Calculated properties

- Ir (Fm-3m), F-O pair (F off-centre on a vacant Ir site and O off-centre on a vacant Ir site), 108-site supercell, 2.56 Å apart, on lattice sites 2.72 Å apart, sharing no host neighbours, F beside 2 Ir, O beside 3 Ir: r2SCAN d_min(O-Ir) 2.00 Å, O off-site displacement 1.12 Å